Computed values

Cu2MnSiSe4 [No. 121]; optB86b-vdW; magnetic moment per atom 0.6 μ_B/atom